{"compound": "EtSH adsorbed on α-cristobalite SiO2(101) with 2.4 OSiMe3 and 2.4 OH per nm²", "system": "0.61 intact molecules per nm²", "method": "rev-vdW-DF2//r2SCAN+rVV10", "remark": "not checked against measurements; one of several forms of this termination", "adsorption energy, defined as E(adsorbate/surface) − E(surface) − E(free adsorbate) [eV]": -0.47}
{"compound": "C2H4 adsorbed on Si-terminated tetragonal MoSi2(112)", "method": "rev-vdW-DF2", "remark": "this method missed its lab check", "energy of adsorption (negative = exothermic) [eV]": -1.32, "formation energy (reference species: CH4(g), H2(g)) [eV]": 1.04}